DFT results

Task: estimate the r²SCAN+rVV10 result for orthorhombic BaHgSe₂ [Pmc2₁, orthorhombic].
Answer: magnetic moment 0.00 μB/atom

Q: What does DFT (r2SCAN) give for tetragonal Li₄CaO [I4/mmm, tetragonal]?
A: The magnetic moment is 0.00 μB/atom.

Task: estimate the DFT (r2SCAN) result for orthorhombic Ba₃O₂(SO₄) [Cmc2₁, orthorhombic].
Answer: magnetic moment 0.00 μB/atom

Task: estimate the r²SCAN+rVV10 result for trigonal K₅Na₁₃Ba₉O₁₈ [P31m, trigonal].
Answer: magnetic moment 0.00 μB/atom

Q: What does DFT (r2SCAN) give for NbRhSn [F-43m]?
A: The magnetic moment is 0.00 μB/atom.

Task: estimate the DFT (r2SCAN) result for orthorhombic K₃PtO₄ [Pnnm, orthorhombic].
Answer: magnetic moment 0.00 μB/atom

Task: estimate the r²SCAN+rVV10 result for monoclinic CaSi₂O₅ [P2₁/c, monoclinic].
Answer: magnetic moment 0.00 μB/atom

Q: What does DFT (r2SCAN) give for monoclinic scandium orthotantalate [P2₁/c, monoclinic]?
A: The magnetic moment is 0.00 μB/atom.